Crystal; Case; Functional; Bond length from Ru to the ligand's amine N [Å]; Shortest bond length from Ru to water [Å]; Longest bond length from Ru to water [Å]
[Ru(C2H8N2)(H2O)4]³⁺ dissolved in water; "octahedral, doublet, ligand bound by 2 amine N; ligand, in any protonation state: ethylenediamine"; B3LYP-D4/C-PCM with no outer waters; 2.072; 2.029; 2.127